DFT results

PrRh₂Si₂(100) slab (space group I4/mmm, tetragonal), 6.1 Å thin film by DFT-PBEsol -> mean distance to the nearest neighbour 2.497 Å, distance between the film's outermost nuclei 4.162 Å, shortest distance between two atoms 2.325 Å
Hf3ZrS2Se6, neutral Hf vacancy (site 3 of 3) in a sheet, 36-atom cell by DFT-PBEsol -> computed widest gap near the Fermi level 0.884 eV, computed gap between filled and empty levels 0.884 eV
Ta₄Pt(100) slab (space group I4/m, tetragonal), 7.1 Å thin film by DFT-PBEsol -> density of states within about 0.2 eV of the Fermi level 0.841 states/eV per atom
Hf₆PtP₂(101̄0) slab (space group P6̄2m, hexagonal), 12.7 Å thin film by DFT-r2SCAN -> work function 3.92 eV